Computed values

formula & system & functional & remark & closest host-atom distance from C [angstrom] & carbon coordination number \\
\hline
additional C atom in a-Mo$_2$C & energetically preferred site, mean of the cells & r²SCAN & a most stable site has a host atom moved to another place, and a lower one may have been missed; a learned potential made the glass & 2.06 & 5.7 \\